Calculations on gold sesquioxide (Au2O3) [#43] with LDA yield a formation energy of -0.33 eV/atom. In experiments on Au2O3 (Fdd2), the formation enthalpy is -13 kJ/mol.
Calculations on YInS3 [#62] with PBEsol yield a formation energy of -1.33 eV/atom.